{"compound": "WTe3O12(100) surface", "space_group": "P-1", "method": "r²SCAN", "surface energy [J/m²]": 1.29}